## bare Ir(111), band of the antisymmetric N-H stretch of NH2 bonded to two Ir (2 modes per cell) at the reacting site after the step N2H4 → NH2* + NH2* (N2H4 dissociates at its N-N bond), 1.0 nm² cell
rev-vdW-DF2 results
remark: not checked against measurements; the product may have lower forms
infrared intensity (per cell, field normal to the surface): 0.0 km/mol

## the reaction SiCl4* → SiCl3* + Cl* on Si-terminated NiSi2(111) precovered with 3.5 CH3 per nm², 1.15 nm² cell
harmonic transition-state theory on optB88-vdW//rev-vdW-DF2 results
remark: the same calculation in rev-vdW-DF2 missed its lab check on clean surfaces' barriers; the saddle is mainly another motion than the bond's breaking
log10 of the forward rate constant in s⁻¹ (200 °C): 3.0
log10 of the forward rate constant in s⁻¹ (300 °C): 4.6
log10 of the forward rate constant in s⁻¹ (400 °C): 5.8
log10 of the backward rate constant in s⁻¹ (300 °C, per site at unit coverages): -3.2
log10 of the reaction probability per collision from the gas (300 °C, if the layer doesn't block it): -6.2

## initially bare Ge(100), with buckled dimers (p(2×2)), then modified (added O: 1.6 per nm²), recoil ejection of Ge from the surface, kick along the outward normal to the Ge atom, which has 3 Ge-Ge and 2 Ge-O bonds to the surface and lies 0.82 Å below the highest atom, 1.28 nm² cell at 0 K
r²SCAN molecular dynamics results
remark: this method missed its lab check on differences between elements' cohesive energies; from the kinematics of one elastic head-on hit from behind, so not a sputtering threshold
minimum He ion energy to give the threshold recoil: 29.5 eV
minimum Ne ion energy to give the threshold recoil: 8.58 eV
minimum Ar ion energy to give the threshold recoil: 6.38 eV
minimum Kr ion energy to give the threshold recoil: 5.87 eV
minimum Xe ion energy to give the threshold recoil: 6.36 eV
minimum electron energy to give the threshold recoil: 166 keV

## tetragonal MoSi2(110)/graphene-bilayer coincidence interface with Si replacing Mo, one antisite defect per 0.71 nm², 4:13 surface-cell match, 13.9° rotation, graphene strains of 2.1% and 1.8%
r²SCAN+rVV10 results
remark: not checked against measurements; an idealized interface, with no sites tried inside the graphene
free-surface segregation energy from a substitutional site in bulk MoSi2 (negative if bound) (antisite atom on the MoSi2 fracture surface): -4.30 eV

## heavily doped InSb (F-43m) with 3.12% substitution of In by Mg ([Mg] = 4.5×10²⁰ cm⁻³), periodic impurity array (q = 0), undoped r2SCAN+rVV10 latt. params., w/o SOC
TASK on r²SCAN geometries results
remark: the same calculation in HSE06 missed its lab check
calculated change in the band gap on doping (between the host-like band edges): 0.082 eV

## single F-for-O substitution in amorphous-phase InGaZnO4, mean over 3 sites with 3 In + 1 Zn around the defect's anion
HSE06 results
remark: a learned potential made the glass; not checked against measurements; a lower hop is often missed; one hop doesn't show how mobile it is; the sites that gave a value needn't be typical
lowest single-hop barrier (charge +1, F moves to another place): 2.08 eV

## EtSH adsorbed on 4H-SiC(000-1), with one H on each top C atom, molecular adsorbate, areal density 1.02 nm⁻²
ωB97M-V//r²SCAN+rVV10 results
remark: not checked against measurements
adsorption energy (negative if bound): -0.36 eV

## vaporization of solid VF5 according to 2 VF5(s) → V2F10(g), chain structure, space group Pnma, 8 formula units per primitive cell
r²SCAN-D4//rev-vdW-DF2 results
remark: the same calculation in rev-vdW-DF2 missed its lab check on differences between like compounds
sublimation enthalpy at 298 K: 64.5 kJ/mol

## H-terminated In0.5Ga0.5P(001)-(2×2), band of the P-P stretch of PH2 bonded to P (one mode per cell) at the reacting site after the step PH3(g) + H* → PH2* + H2(g) (at a surface P atom; with one H on each dimer), 1.3 nm² supercell
PBEsol results
remark: not checked against measurements; the product may have lower forms
infrared intensity (per cell, field normal to the surface): 0.0 km/mol

## a-Ga2O3, O atom (bonded to 3 Ga; 3.80 Å from the defect) at interstitial H (charge +1; as a hydroxyl; nearest metals Ga at 2.4 Å, Ga at 2.5 Å, Ga at 2.8 Å, Ga at 3.0 Å and Ga at 3.1 Å)
r²SCAN results
remark: not checked against measurements; a learned potential made the glass; includes a lasting rearrangement of the glass; without the cell's charged background, about 0.2 eV higher per unit of positive charge; with the core hole its sign may differ
initial-state O 1s binding-energy shift (relative to its element's mean in the defect-free film): 0.18 eV
initial-state O 1s binding-energy shift (relative to the same atom without the defect): 0.14 eV

## gas-phase dissociative ionization e⁻ + SiF3(iPr-amd) → SiF2(iPr-amd)⁺ + F + 2 e⁻, iPr-amd: N,N'-diisopropylacetamidinato
r²SCAN-D4//ωB97X-D3(BJ) results
remark: not checked against measurements
thermochemical threshold energy at 0 K: 11.43 eV

## 5-atom Zn cluster on the clean buckled-dimer Si(100)-p(2×2) surface, not reacted with the substrate
r²SCAN+rVV10 results
remark: this method missed its lab check
energy of the heaped or upright form less the flat-lying form: 0.82 eV

## a-In-Ga-O (cation ratio In:Ga = 3:1), In atom (bonded to 5 O; to 6 O without the defect; 2.47 Å from the defect) at an O vacancy (charge 0; the missing O was bonded to 4 In; nearest metals In at 1.5 Å, In at 2.2 Å, In at 2.2 Å, In at 2.5 Å and In at 3.7 Å)
r²SCAN results
remark: such values missed their lab check, which had only other elements; a learned potential made the glass
quadrupole coupling C_Q of ¹¹⁵In: 275 MHz
field-gradient asymmetry η: 0.81

## amorphous In2O3, In atom (bonded to 5 O at 2.04 to 2.20 Å), defect-free, quenched sample 7
HSE06 on r²SCAN geometries results
remark: such values missed their lab check, which had only other elements; a learned potential made the glass
quadrupole coupling C_Q of ¹¹⁵In: 115 MHz

## rutile tin dioxide, Mo replacing Sn (Mo_Sn), net spin moment: 0 μB for charge +2, 1 μB for charge +1
r²SCAN + one-dimensional multiphonon theory with HSE06 coupling results
remark: other routes probably dominate; such values missed their lab check badly, and real capture can be far faster
direct multiphonon capture cross-section at 300 K (electron capture at charge +2): 4.8e-15 cm²

## glassy SiO_x at x = 1.5 (Si44O66 structural model), reaction Si-O + NH3 → Si-NH2 + H-O of one molecule with one Si-O bond, attack on Si bonded to 3 O and 1 Si, at one 1.63 Å bond chosen for a low-energy TS, the leaving O linking 2 Si at 157°
PBE0-D3(BJ) on r²SCAN+rVV10 geometries results
remark: not checked against measurements; the glass is a bond-switching model
energy of the molecule beside the bond before it reacts (relative to the free gas and the empty glass): -0.35 eV

## TaCl5 on an isolated monolayer of WS2, molecular adsorbate, areal density 0.72 nm⁻²
r²SCAN+rVV10 results
net Bader charge on the adsorbate: -0.01 e
vacuum level shift on adsorption: -0.05 eV

## zircon-type ZrSiO4, F-La pair (F_O–La_Zr), charge +1, spin 1/2, about C1 symmetry, nucleus: Zr with 8 O at 2.05 to 2.31 Å, 2.11 Å from the atom with the most spin
DD-PBE0 on HSE06 geometries results
remark: the defect's images may have set the spin's place
quadrupole coupling eQVzz/h of ⁹¹Zr: -25.6 MHz
net spin on the atom (in its Voronoi cell): -0.014 electrons

## ordered ZnSe0.25S0.75 (P-43m, no. 215), Nb replacing Zn (Nb_Zn), chemically ordered alloy, elemental reservoirs (Δμi = 0 for all species)
r²SCAN with HSE06 band edges results
remark: not checked against measurements
formation energy with Fermi level in mid gap: 1.41 eV
most stable charge with Fermi level in mid gap: 1 e

## Co(CH2CHCH2)(CO)3/NH3 thermal ALD process for Co on Co(0001), doses: 10 Pa for 2 s then 100 Pa for 10 s, with 5 s purges
a mean-field microkinetic model on rev-vdW-DF2 (worse than guessing on published processes) results
remark: this model missed its lab check; may miss an oxide, with no Hubbard U; the model has no sink for the precursor's carbon, so any that stays limits growth; saturation is unsure, as dense layers rebuild the surface; no growth of Co, with solid C favoured; that may be false, as this functional puts deposition too far uphill
net Co growth per cycle (100 °C): 0.00 atoms/nm²
net Co growth per cycle (200 °C): 0.00 atoms/nm²
net Co growth per cycle (300 °C): 0.13 atoms/nm²

## Al(111)/wz-Al0.67Sc0.33N(0001)/Al(111) heterostructure under short-circuit conditions, 8 cation planes thick, ordered alloy with zigzag chains of the rarer cation, fcc Al strained to fit the film, abrupt single-domain model, polarized from bottom to top, with one N vacancy in the layer of cation plane 2 from the bottom, one per 55 Å², neutral cell
RPBE on r²SCAN+rVV10 geometries results
remark: not checked against measurements; an electrode reconstructed
vacancy formation energy (relative to N2 at 0 K, uncorrected): 3.28 eV

## zinc-blende GaAs (F-43m), C on As's site next to Te on As's site, charge 0
r²SCAN results
remark: such values missed their lab check; one k-point can split like atoms by about 0.3 eV
initial-state As 3d binding-energy shift from the perfect crystal (mean over 2 atoms 4.4 Å from the defect's centre): -0.08 eV
initial-state As 3d binding-energy shift from the perfect crystal (mean over 4 atoms 5.2 Å from the defect's centre): -0.11 eV
initial-state As 3d binding-energy shift from the perfect crystal (one atom 5.9 Å from the defect's centre): -0.11 eV
initial-state As 3d binding-energy shift from the perfect crystal (one atom 6.1 Å from the defect's centre): 0.12 eV

## SiO2(101) (α-cristobalite, 4.9 single silanols/nm²), band of the antisymmetric C-H stretch of CH3 bonded to Si (4 modes per cell) at the reacting site after the step O-H* + SiMe3(OMe) → O-SiMe2(OMe)* + CH4, 1.6 nm² supercell
r²SCAN+rVV10 results
remark: such values missed their lab check in r2SCAN+rVV10; the product may have lower forms
harmonic wavenumber (intensity-weighted mean): 3102 cm-1
anharmonic wavenumber (Morse estimate): 2976 cm-1
harmonic wavenumber with D in place of H: 2295 cm-1

## adsorbed SiH2I2 → adsorbed SiH2I + adsorbed I on Co/Si-terminated CoSi(100) bearing 2.6 acac ligands per nm², 1.56 nm² cell, acac: acetylacetonate
optB88-vdW//rev-vdW-DF2 results
remark: not checked against measurements; it may split as it lands; the layer rearranges into a higher form than its reference, and a lower one may exist
reaction energy (each species adsorbed separately): -0.08 eV

## clean hexagonal La2O3(0001) slab, ordered monolayer of the thiol C6H6S (R-SH → RS* + H*, R = phenyl, H* on a surface anion), grafting density 2.99 molecules/nm², 2 per simulation cell
rev-vdW-DF2 results
remark: this kind of calculation missed its lab check; such changes were mostly too negative; includes a rearrangement of the surface
change in work function on coating (the step in the vacuum level, with no band bending): 0.22 eV

## monoclinic hafnium oxide (P2_1/c, no. 14), N-Nb pair (N_O–Nb_Hf), most stable configuration of each charge state
HSE06 results
remark: the pair may not be bound; the supercell may bias an open shell's anisotropy; not checked against measurements
slope of the formation energy with tensile biaxial strain in the (001) plane (charge -2, Fermi level at the valence band top): -123 meV/%
slope of the formation energy with tensile strain under uniaxial stress along [100] (charge -2, Fermi level at the valence band top): -111 meV/%

## Si-C cleavage by NH2O⁻(aq) in SiF3-CH2SiH3 (cluster model for SiC or SiCO), 3 added explicit waters, c(etchant) = 1 mol/L, along the associative path
LC-ωPBE-D3(BJ)/SMD//B3LYP-D4 results
remark: this method missed its lab check; no saddle was found, so a constrained structure stands in for it
Gibbs energy of the first transition state relative to the separated reactants (Si-O forms and 2 H transfers, 25 °C): 43.5 kJ/mol

## aqueous cleavage of the Si-Si bond of SiF-Si at a corner of a ten-atom cage cut from silicon and capped with H, as on a (111) face (a cluster model of silicon) by F⁻ with NH4⁺, associative mechanism, 3 additional explicit waters, preformed etchant complex at 1 mol/L
LC-ωPBE-D3(BJ)/SMD//B3LYP-D4 results
remark: this method missed its lab check; the change with temperature is unreliable; B3LYP-D4 and ωB97M-V disagree, so the saddle may be misplaced
log10 of the Eyring rate per bond in s⁻¹ (80 °C, 1 mol/L of preassociated etchant): -4.4

## the gas-phase dissociative ionization e⁻ + LaCl3(CO) → LaCl3⁺ + CO + 2 e⁻
CCSD(T)//ωB97X-D3(BJ) results
remark: not checked against measurements
thermochemical threshold energy at 0 K: 10.67 eV

## P42/nmc tetragonal HfO2, Eu on 12.5% of cation sites, compensating O vacancies on 3.12% of O sites, unstressed, disorder represented by a single Hf28Eu4O62 quasirandom cell
r²SCAN+rVV10 results
remark: this method missed its lab check; the tetragonal cell is distorted, and is tetragonal only on average
energy relative to the polar Pca21 phase: -17.9 meV per formula unit

## diamond(100)-(2×1), with one H on each dimer atom, after replacing 7.9 H per nm² by Cl, removal of one surface atom as CCl(g), surface unit cell of 1.01 nm²
HSE06//r²SCAN+rVV10 results
remark: not checked against measurements; an upper bound
removal energy (at the easiest site found, with any ligands taken from the surface): 9.29 eV

## extra O atom at an interstitial site near the amorphous Al2O3/amorphous SiO2 interface, 2.7 Å inside amorphous Al2O3 from interface 1, 1×Al + 1×Si bonding in charge state 0, 3×Al in charge state -2, Fermi level at VBM(a-Al2O3), μ referenced to gas-phase O2
r²SCAN results
remark: one site in one model; its depth differs with its charge; not checked against measurements
formation energy (charge -1): 2.13 eV